According to PET-OMat-S (machine-learned potential), Ti2CrN3 (space group C2/m) (+4.5% shear strain between [010] and [001]) has an E_strained − E_unstrained of 7.296 meV/atom and a shear stress component of 5.869 GPa.